At the HSE06 hybrid DFT level, Ca6Si2SO (C2/m) (remark: doubtful: it includes the strain energy of another functional's geometry) shows a mixing enthalpy with respect to Imma Ca3SiO and Imma Ca3SiS of 37.53 meV/atom.